InCdAgSe<sub>3</sub> (space group No. 8) by GW (G0W0 from HSE06) -> QP weight at the VBM 0.78, quasiparticle residue at the bottom of the conduction band 0.81
HgCu<sub>2</sub>GeSeS<sub>3</sub> (space group No. 8) by GW (G0W0 from HSE06) -> QP weight at the VBM 0.74, quasiparticle residue at the bottom of the conduction band 0.79
CuInSeS (space group I212121) by GW (G0W0 from HSE06) -> QP weight at the VBM 0.74, quasiparticle residue at the bottom of the conduction band 0.79
CdCu<sub>2</sub>SiTeSe<sub>3</sub> (space group No. 8) by GW (G0W0 from r2SCAN) -> QP weight at the VBM 0.71, quasiparticle residue at the bottom of the conduction band 0.77